Al(CH3)2Cl* on Mo(321) was studied in detailed balance with unit sticking on rev-vdW-DF2 (remark: this method missed its lab check on binding energies; some starts fell apart, so it may be short-lived), where its log₁₀ of the desorption rate coefficient in s⁻¹ at 200 °C equals -10.2, its log₁₀ of the desorption rate coefficient in s⁻¹ at 300 °C equals -5.1 and its log₁₀ of the desorption rate coefficient in s⁻¹ at 400 °C equals -1.7.